With r²SCAN+rVV10, we obtain for the (010) surface of ZrNbNiP (P21/m) (7.1 Å film) a density of electronic states g(E) within roughly 0.2 eV on either side of the Fermi level of 0.921 states/eV per atom. Calculations on Ti5Nb(010) surface (Amm2) (9.8 Å thick layer) with r²SCAN+D3(BJ)-ATM yield a density of electronic states g(E) within roughly 0.2 eV on either side of the Fermi level of 1.266 states/eV per atom. Calculations on a (001) film of MgTaGe (thickness: approx. 14 Å, indexing: ordered cell, substitution: In for outermost Mg) with PBEsol+SOC yield a density of electronic states g(E) within roughly 0.2 eV on either side of the Fermi level of 0.566 states/eV per atom. With vdW-DF2, we obtain for BaCu2P2(101) surface (I4/mmm) (11.3 Å thick layer) a density of electronic states g(E) within roughly 0.2 eV on either side of the Fermi level of 0.570 states/eV per atom. Calculations on D03 Ta3W(110) surface (Fm-3m) (4.6 Å thick layer) with DFT-r2SCAN yield a density of electronic states g(E) within roughly 0.2 eV on either side of the Fermi level of 1.323 states/eV per atom. Calculations on the (110) surface of quaternary Heusler CrFeCoGe (F-43m) (6.0 Å film) with DFT-PBEsol (remark: doubtful) yield a density of electronic states g(E) within roughly 0.2 eV on either side of the Fermi level of 1.191 states/eV per atom, a spin polarisation in the vicinity of the Fermi level of 52.25 % and a largest atomic spin magnetic moment of 2.287 μB. Calculations on the (11-20) surface of ScZrN2 (R-3m) (6.4 Å film) with DFT-HSE06 yield a density of electronic states g(E) within roughly 0.2 eV on either side of the Fermi level of 0.412 states/eV per atom. With vdW-DF-cx, we obtain for a (110) film of MoIr (≈10-Å-thick layer, film plane {100} in the underlying cubic frame, outermost Ir exchanged for Rh) a density of electronic states g(E) within roughly 0.2 eV on either side of the Fermi level of 1.012 states/eV per atom. Calculations on CaYS2(110) surface (P4/mmm) (11.0 Å thick layer) with DFT-r2SCAN yield a density of electronic states g(E) within roughly 0.2 eV on either side of the Fermi level of 0.285 states/eV per atom. With vdW-DF3-opt2, we obtain for HfN (P63/mmc) a density of electronic states g(E) within roughly 0.2 eV on either side of the Fermi level of 0.130 states/eV per atom. Calculations on BaPdP(100) surface (I4_1md) (8.7 Å thick layer) with rev-vdW-DF2 yield a density of electronic states g(E) within roughly 0.2 eV on either side of the Fermi level of 0.714 states/eV per atom. Calculations on Y2Ge3 (Immm) with DFT-PBEsol yield a density of electronic states g(E) within roughly 0.2 eV on either side of the Fermi level of 0.346 states/eV per atom, a Voigt–Reuss–Hill shear modulus of 51.85 GPa, a VRH-averaged elastic modulus E of 128.5 GPa, a ν (Hill average) of 0.239, an aggregate compressional wave velocity VP of 4.923 km s⁻¹ and a transverse sound velocity vt of the polycrystalline aggregate of 2.883 km s⁻¹. With DFT-r2SCAN, we obtain for La2Zn2In(100) surface (P4/mbm) (7.2 Å thick layer) a density of electronic states g(E) within roughly 0.2 eV on either side of the Fermi level of 0.973 states/eV per atom. Calculations on a (110) film of Nb2IrPd (about 8 Å thick) with TM yield a density of electronic states g(E) within roughly 0.2 eV on either side of the Fermi level of 0.892 states/eV per atom. With DFT-PBEsol, we obtain for Ga8Al3(100) surface (C2/m) (8.5 Å thick layer) (remark: doubtful: the cells may differ in a second way, such as a distortion that only some of them made, so their differences needn't come from the stated change) a density of electronic states g(E) within roughly 0.2 eV on either side of the Fermi level of 0.349 states/eV per atom. Calculations on the (101) surface of V8Pt (I4/mmm) (5.7 Å film) with DFT-r2SCAN yield a density of electronic states g(E) within roughly 0.2 eV on either side of the Fermi level of 1.275 states/eV per atom. With DFT-r2SCAN, we obtain for a (010) film of Sc5HfZn6 (≈14-Å-thick layer, film plane {110} in the underlying cubic frame, outermost Sc exchanged for Lu) a density of electronic states g(E) within roughly 0.2 eV on either side of the Fermi level of 0.933 states/eV per atom. Calculations on the (11-20) surface of PdNi3In6 (P3m1) (8.8 Å film) with DFT-PBEsol (remark: doubtful) yield a density of electronic states g(E) within roughly 0.2 eV on either side of the Fermi level of 0.449 states/eV per atom. With rev-vdW-DF2, we obtain for HfAuAg(100) surface (P4/nmm) (10.3 Å thick layer) (remark: doubtful) a density of electronic states g(E) within roughly 0.2 eV on either side of the Fermi level of 0.519 states/eV per atom. Calculations on HfPdNiAl (P-3m1) with DFT-r2SCAN yield a density of electronic states g(E) within roughly 0.2 eV on either side of the Fermi level of 0.513 states/eV per atom. With DFT-HSE06, we obtain for the (11-20) surface of MgSc2Se (R-3m) (5.4 Å film) a density of electronic states g(E) within roughly 0.2 eV on either side of the Fermi level of 0.780 states/eV per atom. Calculations on MgLa2(001) surface (Cmcm) (8.6 Å thick layer) with SCAN+rVV10 (remark: doubtful: the cells may differ in a second way, such as a distortion that only some of them made, so their differences needn't come from the stated change) yield a density of electronic states g(E) within roughly 0.2 eV on either side of the Fermi level of 1.527 states/eV per atom. With DFT-r2SCAN, we obtain for a (100) film of ScHfIr2 (≈9-Å-thick layer, film plane {110} in the underlying cubic frame, outermost Ir exchanged for Pt) a density of electronic states g(E) within roughly 0.2 eV on either side of the Fermi level of 0.483 states/eV per atom. With r²SCAN+SOC, we obtain for PtCuZn3(001) surface (C2/c) (8.7 Å thick layer) (remark: doubtful) a density of electronic states g(E) within roughly 0.2 eV on either side of the Fermi level of 0.345 states/eV per atom.